First-principles data

Task: estimate the a mean-field microkinetic model on r2SCAN+rVV10//rev-vdW-DF2 (worse than guessing on published processes) result for thermal ALD Rh on Rh(111), pulse sequence RhH(PF3)4 → O2 → CH3OH (doses: 10 Pa for 2 s then 100 Pa for 10 s then 100 Pa for 10 s, with 5 s purges) (remark: this model missed its lab check; the slab's lower magnetic state isn't used; no growth of Rh, with solid RhP2 favoured; that may be false, as this functional puts deposition too far uphill; the precursor alone deposits more if its residues can form a compound; a gap in growth may be false, as a full layer can jam in the model).
Answer: net GPC (Rh, 300 °C) 0.00 atoms/nm²